Simulation summary

Within DFT-r2SCAN, Al4CoNd [Pmma] is found to have a reflectance at 450 nm of 51 %, a reflectance at 550 nm of 52 %, a reflectance at 633 nm of 55 % and a reflectance at 650 nm of 56 %. Within r2SCAN+rVV10, Co2Rb4S5 [P-1] is found to have an average volume per atom of 27.5 A^3/atom. Ca2La4N2Sb3 [I4/mmm] was studied in r2SCAN+rVV10, where its Re εr at 633 nm wavelength equals 10 and its imaginary permittivity ε″ at 633 nm equals 5.2. CsCu3O2 [P-3m1] was studied in DFT-r2SCAN, where its electron occupation of the 5p subshell per cesium atom equals 6.0, its band center ε_5p − E_VBM of occupied Cs states equals -8.85 eV, its electron occupation of the 3d subshell per copper atom equals 9.6, its band center ε_3d − E_VBM of occupied Cu states equals -2.32 eV, its electron occupation of the 2p subshell per oxygen atom equals 5.1 and its band center ε_2p − E_VBM of occupied O states equals -4.78 eV.